Computed values

HSE06 hybrid DFT predicts that InMoO4 (C2/c) has a calculated energy gap of 1.9 eV. r2SCAN meta-GGA gives Y2Pd4Zn3 (#64) a calculated energy gap of 0.0 eV. HSE06 hybrid DFT predicts that Bi2NiF8 (#12) has a calculated energy gap of 5.5 eV. r2SCAN+U gives NiPtSbO6 (#102) a calculated energy gap of 0.0 eV. HSE06 hybrid DFT gives C17H14Cl2O4 (#2) a calculated energy gap of 5.0 eV. HSE06 hybrid DFT gives C9H5AsS2 (#14) a calculated energy gap of 2.3 eV. r2SCAN+U gives LaInMo2O8 (#164) a calculated energy gap of 3.4 eV. HSE06 hybrid DFT gives Au2SnTe2 (#166) a calculated energy gap of 0.0 eV. r2SCAN meta-GGA predicts that Li3GaGeO5 (#33) has a calculated energy gap of 4.1 eV. HSE06 hybrid DFT gives SrPmAl3O7 (#35) (remark: 4f levels left out) a calculated energy gap of 6.0 eV. r2SCAN meta-GGA predicts that Cr2Cu3Sb4 (#194) has a calculated energy gap of 0.0 eV. r2SCAN meta-GGA predicts that CoNiPd2 (#2) has a calculated energy gap of 0.0 eV.